Calculated properties

BEEF-vdW on rev-vdW-DF2 geometries gives an ordered monolayer of the alkyne C6H10 (R-C≡CH → RCC* + ½ H2, R = butyl) on unmodified copper (100) (molecules packed at 3.94 per nm², 1 to a cell) (remark: not checked against measurements) a ΔE<sub>rxn</sub> per molecule (vs uncoated surface + gas, negative if favourable) of -0.71 eV and a work function of the unfunctionalized surface of 4.77 eV.